Calculated properties

Crystal & Symmetry & System & Functional & Work function φ [eV] \\
\hline
ScZr5N6 & C2/m & (010) surface, 4.8 Å film & r2SCAN+D3(BJ) & 2.92 \\